Compound; Symmetry; Functional; Remark; Result; measured
InAlGa2Sb4; Cm; PBE; -; volume per atom 31.6 Å³ per atom; -
HfSiO4; R-3m; TPSS; doubtful: it includes the strain energy of another functional's geometry; ΔEf -2.54 eV per atom; HfSiO4 (hafnon (zircon structure), I41/amd): formation enthalpy -2050.6 kJ/mol (298 K, drop solution calorimetry)